LaVN3 (P1) was studied in r2SCAN, where its magnetic moment equals 0.0 Bohr magnetons per atom.
Fe₈Co₂Ga (C2/m) was studied in r2SCAN, where its magnetic moment equals 2.3 Bohr magnetons per atom.
Within r2SCAN, Zn2GeS4 (I-42m) is found to have a magnetic moment of 0.0 Bohr magnetons per atom.
zinc selenide was studied in r2SCAN+rVV10, where its magnetic moment equals 0.0 Bohr magnetons per atom.
CuAl3P2Se2 (P-4m2) was studied in r2SCAN, where its magnetic moment equals 0.0 Bohr magnetons per atom.
Hf₂NiGa₃ (R3̄m) was studied in r2SCAN, where its magnetic moment equals 0.0 Bohr magnetons per atom.
α-gallium oxyhydroxide was studied in r2SCAN+rVV10, where its magnetic moment equals 0.0 Bohr magnetons per atom.
Within r2SCAN, ZnSc₂Se₄ spinel is found to have a magnetic moment of 0.0 Bohr magnetons per atom.
BaPbF₄ (P4/mmm) was studied in r2SCAN, where its magnetic moment equals 0.0 Bohr magnetons per atom.
VPd2 (Immm) was studied in r2SCAN, where its magnetic moment equals 0.0 Bohr magnetons per atom.
HfTiN₂ (P4/mmm) was studied in r2SCAN, where its magnetic moment equals 0.0 Bohr magnetons per atom.
Fe₃Co₂In₃ (R3m) was studied in r2SCAN, where its magnetic moment equals 1.3 Bohr magnetons per atom.
Sr₆CaH₁₂ (R3̄) was studied in r2SCAN, where its magnetic moment equals 0.1 Bohr magnetons per atom.
Within r2SCAN, Rb₂Se₂O₇ (C2/c) is found to have a magnetic moment of 0.0 Bohr magnetons per atom.
Y3InO6 (Ia-3) was studied in r2SCAN, where its magnetic moment equals 0.0 Bohr magnetons per atom.
Ba₃Mo₂O₉ (R3̄m) was studied in r2SCAN, where its magnetic moment equals 0.0 Bohr magnetons per atom.
FeAlSi (I4mm) was studied in r2SCAN (remark: the magnetic order is undecided), where its magnetic moment equals 0.0 Bohr magnetons per atom.
BiSc₄Te₃ (I4/mmm) was studied in r2SCAN+rVV10, where its magnetic moment equals 0.0 Bohr magnetons per atom.
Within r2SCAN+rVV10, sulfuryl fluoride (P4₁2₁2) is found to have a magnetic moment of 0.0 Bohr magnetons per atom.
CaI₂·2H₂O (C2/m) was studied in r2SCAN+rVV10, where its magnetic moment equals 0.0 Bohr magnetons per atom.
Ag₂GaAlS₄ (I4̄) was studied in r2SCAN, where its magnetic moment equals 0.0 Bohr magnetons per atom.
Within r2SCAN+rVV10, Zr5CuBi3 (P63/mcm) is found to have a magnetic moment of 0.0 Bohr magnetons per atom.
Within r2SCAN, Bi2Pt2O7 (Fd-3m) is found to have a magnetic moment of 0.0 Bohr magnetons per atom.
Within r2SCAN, FeAsTe (P21/c) is found to have a magnetic moment of 0.0 Bohr magnetons per atom.
Within r2SCAN, Fe₃Ni₁₂Zn (P4/mmm) is found to have a magnetic moment of 1.1 Bohr magnetons per atom.
Within r2SCAN, Ba2TaO4 (I4/mmm) is found to have a magnetic moment of 0.0 Bohr magnetons per atom.
V3C (Cmcm) was studied in r2SCAN, where its magnetic moment equals 0.0 Bohr magnetons per atom.
Within r2SCAN, Ga₂Si₂O₇ (P2₁/c) is found to have a magnetic moment of 0.0 Bohr magnetons per atom.
YCu₂Si₂ (I4/mmm) was studied in r2SCAN, where its magnetic moment equals 0.0 Bohr magnetons per atom.
CuAl2-type dimolybdenum boride was studied in r2SCAN, where its magnetic moment equals 0.0 Bohr magnetons per atom.
Within r2SCAN, Heusler ScCu₂Al is found to have a magnetic moment of 0.0 Bohr magnetons per atom.
Within revTPSS, Mg₃Co₂Ga₇ (C2/c) is found to have a magnetic moment of 0.0 Bohr magnetons per atom.